Computed values

| crystal | system | method | Ir–C separation for the bond that undergoes scission in the reaction [Å] | Ir-C Mayer bond order (bond broken by the reaction) | H–I separation for the bond that undergoes scission in the reaction [Å] | H-I Mayer bond order (bond broken by the reaction) | Ir-I bond distance (bond that forms during the reaction) [Å] | MBO of the Ir–I bond that forms in the reaction |
|---|---|---|---|---|---|---|---|---|
| the product complex of the gas-phase protolysis Ir(cod)Cp + HI → Ir(cod)I + CpH | singlet; cod: 1,5-cyclooctadiene | ωB97X-D3(BJ) | 2.17 | 2.30 | 2.76 | 0.00 | 2.70 | 0.75 |